Calculated properties

r²SCAN+rVV10 predicts that P2₁/c HfO₂(111̄) covered by P2₁/c TaON(111̄) has a work of separation of 3.18 J/m², a shortest distance across of 1.98 Å and an interface dipole of 0.325 eV.
r²SCAN+rVV10 with HSE06 band edges gives Pnma LaGaO₃(100) on a Pnnm CaBr₂(010) substrate a valence offset (film less substrate) of -0.892 eV and a conduction offset (film less substrate) of -1.27 eV.
r²SCAN+rVV10 gives P6₃/mmc Lu(101̄0) covered by I4/mmm In(101) a work of separation of 2.29 J/m², a shortest distance across of 3.11 Å and a contact potential of 0.322 eV.
r²SCAN+rVV10 predicts that R3̄m Sr₃V₂O₈(011̄5) covered by Pna2₁ CdP₂(100), lattice match 2 has a work of separation of 0.653 J/m², a shortest distance across of 2.27 Å and an interface dipole of 0.616 eV.
r²SCAN+rVV10 gives P6₃/mmc BaAgP(112̄0) covered by Pa3̄ CuS₂(110) (remark: this method failed a lab check: work of separation) a work of separation of 1.36 J/m².
r²SCAN+rVV10 gives Fm3̄m RbF(100) covered by I4/mcm CuAl₂(101) (remark: this method failed a lab check: work of separation) a work of separation of 0.542 J/m².
r²SCAN+rVV10 predicts that I4̄2d CuInSe₂(101) covered by P4₂/mnm MgH₂(110) has a work of separation of 0.800 J/m², a shortest distance across of 1.65 Å and an interface dipole of -0.563 eV.
r²SCAN+rVV10 gives the Ga₂InN₃(010) surface (space group No. 36) an ionization potential of 5.64 eV.
r²SCAN+rVV10 gives P3121 GeO2(10-10) on Fdd2 Sr3P4(010) a work of separation of 1.98 J/m², a shortest distance across of 1.68 Å and an interface dipole of 3.70 eV.
r²SCAN+rVV10 predicts that Fm3̄m Pt(111) covered by P6/mmm HfB₂(0001) has a work of separation of 6.40 J/m², a shortest distance across of 2.56 Å and a contact potential of -1.05 eV.
r2SCAN predicts that the interface between a-AlTaO₄ and GaN (remark: a learned potential made the glass) has an insulator density of 5.26 g/cm³ and an insulator's optical permittivity of 3.22.
HSE06 with spin-orbit coupling where it matters, averaged at 300 K, over all directions predicts that Cd₅SeS₄ (space group No. 82) (carriers: holes) has a mean hole mass in HSE06 of 0.93 mₑ.
r²SCAN+rVV10 with HSE06 band edges predicts that Fm3̄m Au(100) on top of I4₁/amd ZrSiO₄(110) (remark: this method failed a lab check: a barrier's change between two metals on one substrate) has an electron barrier of 1.99 eV and a hole barrier of 4.50 eV.
r²SCAN+rVV10 gives CrNi₂S₄ (space group No. 74) (remark: the crystal is unstable) an energy given off on taking up solid Mg of 3.20 eV per Mg atom.
r²SCAN+rVV10 with HSE06 band edges predicts that R3̄m Sb₂Te₃(0001) on a R3̄m UO₂F₂(0001) substrate has a valence offset (film less substrate) of 3.48 eV and a conduction offset (film less substrate) of -0.620 eV.
r²SCAN+rVV10 with HSE06 band edges predicts that P4₂/m La₂Pd₂O₅(100) on a P3̄m1 La₂O₃(0001) substrate has a valence offset (film less substrate) of 0.376 eV and a conduction offset (film less substrate) of -2.04 eV.
r²SCAN+rVV10 predicts that P6₃/mmc Ti₂AlC(0001) covered by P6̄m2 WC(101̄1) has a work of separation of 4.94 J/m², a shortest distance across of 2.34 Å and a contact potential of -0.622 eV.
r²SCAN+rVV10 gives Pnma Co2Si(101) on R-3m RbLaS2(0001) (remark: this method failed a lab check: work of separation) a work of separation of 0.321 J/m².
HSE06 + spin-orbit coupling predicts that the ZnₓCd₁₋ₓSe (x = 0.1875)/Zn₀.₁₂₅Cd₀.₅Mg₀.₃₇₅S₀.₈₇₅Te₀.₁₂₅ interface on a (001) Zn₀.₂₅Cd₀.₇₅Se substrate has an electron barrier from the first layer into the second of 0.511 eV, a hole barrier from the first layer into the second of 0.242 eV, a theoretical first layer's gap of 1.49 eV and a theoretical second layer's gap of 2.24 eV.
r²SCAN+rVV10 with HSE06 band edges gives Fm-3m CeO2(110) on P-4m2 InGaP2(112) [zincblende (110)] a valence offset (film less substrate) of -2.48 eV and a conduction offset (film less substrate) of -0.779 eV.
r²SCAN+rVV10 gives P2/c InNbO₄(010) covered by Fm3̄m NdSb(100) (remark: this method failed a lab check: work of separation) a work of separation of 1.02 J/m².
r²SCAN+rVV10 gives Pnma Nd₂S₃(100) covered by I4̄2d CdSiAs₂(110) a work of separation of 0.777 J/m², a shortest distance across of 2.16 Å and an interface dipole of -0.0529 eV.
r²SCAN+rVV10 predicts that Fm3̄m Li₂O(111) covered by P2₁/c MoO₂(010) has a shortest distance across of 2.03 Å and an interface dipole of 2.05 eV.
HSE06 with r²SCAN's spin-orbit shift predicts that 1L-HfSeS/1L-MoSe₂ has a theoretical lower sheet's gap of 1.79 eV and a theoretical upper sheet's gap of 1.41 eV.